First-principles data

orthorhombic Nb$_{2}$MnB$_{4}$ (Immm) | DFT (r2SCAN) | shear modulus: 169 GPa | Young's modulus: 408 GPa
trigonal BiRu$_{3}$O$_{9}$ (P3c1) | r2SCAN+rVV10 | shear modulus: 64 GPa | Young's modulus: 167 GPa
monoclinic ordered Hf$_{0.5}$Zr$_{1.5}$WRe$_{3}$ (Cm) | DFT (r2SCAN) | shear modulus: 75 GPa | Young's modulus: 206 GPa
hexagonal CuFeSc$_{2}$O$_{5}$ (P6$_{3}$/mmc) | r2SCAN+U | shear modulus: 54 GPa | Young's modulus: 146 GPa